DFT results

triclinic C16H16BrNO2 (space group P-1) was studied in r²SCAN+rVV10, where its average QTAIM charge of C equals 0.18 e, its average QTAIM charge of H equals 0.04 e, its average QTAIM charge of O equals -1.12 e, its average QTAIM charge of N equals -1.09 e and its average QTAIM charge of Br equals -0.21 e.